DFT results

Sb$_2$STe$_2$ (space group Cm, No. 8), P = 4.5 GPa
functional: r2SCAN+D3(BJ)
volume: 26.8 Å3/atom

CsVBr3 (space group P63/mmc), spins ferromagnetic
functional: PBE
largest atomic spin magnetic moment: 3.104 μ_B
measured: CsVBr3 (CsNiCl3 type, P63/mmc): ordered moment 1.8 μB (for V, extrapolated to 0 K, neutron diffraction)

tantalum niobium oxide (TaNbO$_5$) (space group P2$_1$/m, No. 11), under uniaxial strain of -3.6% in the [010] direction, other dimensions fixed
functional: PBEsol
calculated band gap: 2.31 eV

BN (space group P-6m2, No. 187), -1.6% (0001) biaxial strain
functional: rev-vdW-DF2
ΔE vs. the undeformed cell: 16.32 meV per atom
average of the two in-plane principal stresses (tension taken as positive): -18.87 GPa

hafnium titanium nitride (Hf$_2$Ti$_3$N$_5$) (space group R-3m, No. 166)
functional: PBE
electronic DOS in a window of about ±0.2 eV centered on the Fermi energy: 0.392 states/eV per atom

titanium oxide (TiO$_2$) (space group Pca2$_1$, No. 29), P = 6 GPa
functional: PBEsol
remark: doubtful: it includes the strain energy of another functional's geometry
enthalpy referenced to the fluorite-type polymorph: -199.2 meV per atom

GeS, 2D sheet
functional: HSE06@PBE
conduction band minimum below the vacuum level: 2.95 eV

Zn$_2$Cd$_2$S$_3$Se (space group P3m1, No. 156), +3.6% strain applied along the [1-100] axis
functional: PBEsol
mean strain normal to the load axis: -1.125 %

TiNaSSe (space group Pmm2, No. 25), +3% (001) biaxial strain, out-of-plane dimension fixed
functional: r2SCAN
magnetic moment per atom: 0.25 μ_B/atom

copper nickel gallium selenide (CuNi$_4$GaSe$_8$) (space group F-43m, No. 216)
functional: MACE-MPA-0 (machine-learned potential)
volume: 19.2 Å3/atom

TaSbO$_5$ (space group P2/m, No. 10), +1.6% (001) biaxial strain
functional: r2SCAN
remark: doubtful: it includes the strain energy of another functional's geometry
ΔE vs. the undeformed cell: 17.23 meV per atom

Nb-Co-Ag compound Nb$_2$Co$_3$Ag (space group R-3m, No. 166), under uniaxial strain of -1.5% in the [1-100] direction, other dimensions fixed
functional: MACE-MPA-0 (machine-learned potential)
ΔE vs. the undeformed cell: 3.292 meV per atom
uniaxial stress (tension positive): -5.125 GPa

WMoTe4 (space group P-6m2)
functional: vdW-DF-cx
volume: 25.1 Å3/atom

beta-HGaO2 (space group Pmn21), +2% biaxial strain in the (001) plane
functional: GW (G0W0 from PBEsol)
calculated band gap: 5.03 eV
measured: HGaO2 (α, Pnma): optical gap 5.27 eV (direct allowed transition, sol-gel dip-coated film on quartz, UV-VIS absorption)

Cd$_2$SSe (space group P-4m2, No. 115), +3% (001) biaxial strain, out-of-plane dimension fixed
functional: PET-OMat-S (machine-learned potential)
ΔE vs. the undeformed cell: 15.19 meV per atom
average of the two in-plane principal stresses (tension taken as positive): 2.703 GPa

KCo3Al8O17 (space group R3m)
functional: r2SCAN
magnetic moment per atom: 0.00 μ_B/atom